DFT results

InGaZnO4 (R3m) with [Sc_Ga] = 7.7×10²⁰ cm⁻³ (6.25% of all Ga sites), crystal with Ga and Zn in separate layers, periodic neutral dopants, undoped r2SCAN lattice, site symmetry 3m | r2SCAN meta-GGA (remark: not checked against measurements) | mean bond distance between the scandium atom and its first neighbours 2.031 Å | smallest interatomic separation between Sc and its nearest neighbors (NN) 2.004 Å | maximum nearest-neighbor (NN) distance d_max of Sc 2.079 Å | displacement Δr of Sc relative to the host lattice site 0.02 Å | mean bond distance between the atom to be replaced and its first neighbours in the perfect host crystal 1.932 Å